DFT results

Formula; Symmetry; Case; Theory; Result; experiment
RuPt; P4/mmm; -; GGA-PBEsol; "calculated density 17.41 g/cm³; average distance from each atom to its closest neighbor 2.700 Å; unit-cell edge length a 2.700 Å; unit-cell parameter c 3.873 Å; mean distance d_avg of the 12 nearest atoms from the Pt site 2.713 Å"; -
VMoN2; Pmm2; -; GGA-PBEsol; "calculated density 7.917 g/cm³; average distance from each atom to its closest neighbor 2.096 Å; unit-cell edge length a 2.722 Å; unit-cell edge length b 2.795 Å; unit-cell parameter c 4.822 Å; mean distance d_avg of the 6 nearest atoms from the V site 2.089 Å"; -
Cd5S4Te; I-4m2; -; GGA-PBE; "calculated density 4.863 g/cm³; average distance from each atom to its closest neighbor 2.607 Å; unit-cell edge length a 4.304 Å; unit-cell parameter c 30.16 Å; mean distance d_avg of the 4 nearest atoms from the Cd site 2.630 Å"; -
WC; Fm-3m; -1% biaxial strain in the (110) plane; GGA-PBEsol; "calculated density 16.03 g/cm³; average distance from each atom to its closest neighbor 2.151 Å; shortest W nearest-neighbour distance 2.151 Å; first-shell W bond distance (max.) 2.172 Å; strain component in the direction normal to (110) 0.896 %"; unstrained WC (simple hexagonal, P-6m2): density = 15.7 g/cm³
SmScIr4; F-43m; -; GGA-PBEsol; "calculated density 15.56 g/cm³; average distance from each atom to its closest neighbor 2.778 Å; unit-cell edge length a 7.439 Å; mean distance d_avg of the 16 nearest atoms from the Sm site 3.119 Å"; -
MgCdNi4O8; I-4m2; -; GGA-PBE; "calculated density 5.511 g/cm³; average distance from each atom to its closest neighbor 1.962 Å; unit-cell edge length a 5.858 Å; unit-cell parameter c 8.772 Å; mean distance d_avg of the 4 nearest atoms from the Mg site 2.028 Å"; -
GeGa2Sb2Te7; P3m1; -; rev-vdW-DF2; "calculated density 6.369 g/cm³; average distance from each atom to its closest neighbor 2.921 Å; unit-cell edge length a 4.193 Å; unit-cell parameter c 23.09 Å; mean distance d_avg of the 6 nearest atoms from the Ga site 2.920 Å"; -
GeSi2N4; P21/m; -; r²SCAN; "calculated density 3.980 g/cm³; average distance from each atom to its closest neighbor 1.744 Å; unit-cell edge length a 7.726 Å; unit-cell edge length b 2.961 Å; unit-cell parameter c 7.762 Å; interaxial angle β in the conventional cell 119.7 deg"; -
HfMoCN; P3m1; -; GGA-PBEsol; "calculated density 11.64 g/cm³; average distance from each atom to its closest neighbor 2.182 Å; unit-cell edge length a 2.996 Å; unit-cell parameter c 5.513 Å; mean distance d_avg of the 6 nearest atoms from the Mo site 2.163 Å"; -
AgGaOTe; R3m; -; LDA; "calculated density 7.485 g/cm³; average distance from each atom to its closest neighbor 2.498 Å; unit-cell edge length a 3.096 Å; unit-cell parameter c 25.75 Å; mean distance d_avg of the 6 nearest atoms from the Te site 3.089 Å"; -
CuCo4Ni3; P-4m2; -; GGA-PBE; "calculated density 8.953 g/cm³; average distance from each atom to its closest neighbor 2.476 Å; unit-cell edge length a 3.567 Å; unit-cell parameter c 6.928 Å; mean distance d_avg of the 12 nearest atoms from the Cu site 2.511 Å"; -
TiNiGe; P4/nmm; -; GGA-PBE; "calculated density 6.959 g/cm³; average distance from each atom to its closest neighbor 2.507 Å; unit-cell edge length a 3.692 Å; unit-cell parameter c 6.275 Å; mean distance d_avg of the 13 nearest atoms from the Ti site 2.912 Å"; TiNiGe (NiTiSi type, Pnma): density = 7.11 g/cm³ (293 K, X-ray density, X-ray diffraction)
tausonite (SrTiO3); -; -1% biaxial strain in the (110) plane; GGA-PBE; "calculated density 5.046 g/cm³; average distance from each atom to its closest neighbor 2.119 Å; shortest Sr nearest-neighbour distance 2.759 Å; first-shell Sr bond distance (max.) 2.804 Å; strain component in the direction normal to (110) 0.624 %"; unstrained SrTiO3 (isometric, Pm-3m): density = 5.13 g/cm³ (single crystal)
MoPI; P-6m2; -; rev-vdW-DF2; "calculated density 5.776 g/cm³; average distance from each atom to its closest neighbor 2.583 Å; unit-cell edge length a 3.689 Å; unit-cell parameter c 12.39 Å; mean distance d_avg of the 3 nearest atoms from the P site 2.390 Å"; -
HfPtSe4; P2/m; -; PBE+D3(BJ); "calculated density 8.499 g/cm³; average distance from each atom to its closest neighbor 2.575 Å; unit-cell edge length a 5.896 Å; unit-cell edge length b 3.741 Å; unit-cell parameter c 6.112 Å; interaxial angle β in the conventional cell 92.17 deg"; -
Hf3WSi8; Amm2; -; r²SCAN; "calculated density 8.358 g/cm³; average distance from each atom to its closest neighbor 2.533 Å; unit-cell edge length a 7.197 Å; unit-cell edge length b 3.623 Å; unit-cell parameter c 14.38 Å; mean distance d_avg of the 10 nearest atoms from the Hf site 2.764 Å"; -
ScRh6C2S2; Pm; -; GGA-PBEsol; "calculated density 8.609 g/cm³; average distance from each atom to its closest neighbor 2.097 Å; unit-cell edge length a 6.762 Å; unit-cell edge length b 3.238 Å; unit-cell parameter c 7.123 Å; interaxial angle β in the conventional cell 111.9 deg"; -
Hg2SnSe2Te; Imm2; -; GGA-PBEsol; "calculated density 8.820 g/cm³; average distance from each atom to its closest neighbor 2.854 Å; unit-cell edge length a 4.157 Å; unit-cell edge length b 5.817 Å; unit-cell parameter c 12.54 Å; mean distance d_avg of the 6 nearest atoms from the Hg site 2.935 Å"; -
Zn5HgS6; P3m1; -; LDA; "calculated density 5.142 g/cm³; average distance from each atom to its closest neighbor 2.300 Å; unit-cell edge length a 3.783 Å; unit-cell parameter c 18.76 Å; mean distance d_avg of the 4 nearest atoms from the S site 2.330 Å"; -
PtCoNi2Si4; Pm; -; GGA-PBE; "calculated density 7.779 g/cm³; average distance from each atom to its closest neighbor 2.313 Å; unit-cell edge length a 5.243 Å; unit-cell edge length b 3.378 Å; unit-cell parameter c 5.832 Å; interaxial angle β in the conventional cell 90.13 deg"; -
Mg; Im-3m; -; GGA-PBE; "calculated density 1.765 g/cm³; average distance from each atom to its closest neighbor 3.097 Å; unit-cell edge length a 3.576 Å; mean distance d_avg of the 8 nearest atoms from the Mg site 3.097 Å"; Mg (phase not stated): density = 1.74 g/cm³ (hexagonal)
RuPtNiSi6; Imm2; -; GGA-PBEsol; "calculated density 6.652 g/cm³; average distance from each atom to its closest neighbor 2.367 Å; unit-cell edge length a 3.888 Å; unit-cell edge length b 5.683 Å; unit-cell parameter c 11.83 Å; mean distance d_avg of the 8 nearest atoms from the Pt site 2.483 Å"; -
Hf2TiNbO8; P1; -; GGA-PBEsol; "calculated density 8.060 g/cm³; average distance from each atom to its closest neighbor 2.027 Å; unit-cell edge length a 4.994 Å; unit-cell edge length b 5.079 Å; unit-cell parameter c 5.166 Å; mean distance d_avg of the 7 nearest atoms from the Nb site 2.073 Å"; -
PdPtSbP; P3m1; -; GGA-PBEsol; "calculated density 10.45 g/cm³; average distance from each atom to its closest neighbor 2.580 Å; unit-cell edge length a 3.838 Å; unit-cell parameter c 5.660 Å; mean distance d_avg of the 6 nearest atoms from the P site 2.587 Å"; -
BaCdSb2; I4/mmm; -; GGA-PBE; "calculated density 6.260 g/cm³; average distance from each atom to its closest neighbor 3.198 Å; unit-cell edge length a 4.604 Å; mean distance d_avg of the 4 nearest atoms from the Cd site 2.970 Å"; density = 6.56 g/cm³ (SrZnBi2 type, single crystal, X-ray density, X-ray diffraction), a = 4.558, c = 24.16 Å (SrZnBi2 type, single crystal, X-ray diffraction)
WO2; P21/c; -; GGA-PBEsol; "calculated density 12.04 g/cm³; average distance from each atom to its closest neighbor 2.028 Å; unit-cell edge length a 4.795 Å; unit-cell edge length b 4.510 Å; unit-cell parameter c 5.717 Å; interaxial angle β in the conventional cell 105.6 deg"; density = 10.8 g/cm³ (monoclinic, 298 K), a = 4.86, c = 2.77 Å (distorted rutile, rutile-type subcell of distorted structure, on the paper's own axes)
Sn6Pb5Si; P1; -; GGA-PBE; "calculated density 6.451 g/cm³; average distance from each atom to its closest neighbor 2.849 Å; unit-cell edge length a 4.718 Å; unit-cell edge length b 8.262 Å; unit-cell parameter c 12.64 Å; mean distance d_avg of the 4 nearest atoms from the Pb site 2.972 Å"; -
anatase HfO2; -; -; GGA-PBE; "calculated density 8.238 g/cm³; average distance from each atom to its closest neighbor 2.066 Å; unit-cell edge length a 4.005 Å; unit-cell parameter c 10.58 Å; mean distance d_avg of the 6 nearest atoms from the Hf site 2.090 Å"; HfO2 (tetragonal, P42/nmc): density = 10.01 g/cm³ (theoretical density)
C3Si5; R3m; -; GGA-PBEsol; "calculated density 3.000 g/cm³; average distance from each atom to its closest neighbor 1.880 Å; unit-cell edge length a 3.125 Å; unit-cell parameter c 34.65 Å; mean distance d_avg of the 4 nearest atoms from the C site 1.863 Å"; -
SnGe2Si; Cm; Cm order with 50% unlike pairs; GGA-PBE; "calculated density 4.699 g/cm³; average distance from each atom to its closest neighbor 2.506 Å; unit-cell edge length a 13.84 Å; unit-cell edge length b 4.176 Å; unit-cell parameter c 7.253 Å; interaxial angle β in the conventional cell 99.91 deg"; -
cuprite-type Ag2O; -; -; GGA-PBE; "calculated density 6.870 g/cm³; average distance from each atom to its closest neighbor 2.087 Å; unit-cell edge length a 4.821 Å; mean distance d_avg of the 2 nearest atoms from the Ag site 2.087 Å"; density = 7.22 g/cm³ (cubic, 298 K), a = 4.736 Å (cubic)
ZnMn2Se4; Fd-3m; +1% uniaxial strain along [001]; GGA-PBEsol; "calculated density 5.695 g/cm³; average distance from each atom to its closest neighbor 2.455 Å; shortest Mn nearest-neighbour distance 2.520 Å; first-shell Mn bond distance (max.) 2.535 Å; average strain perpendicular to the loading direction -0.388 %"; -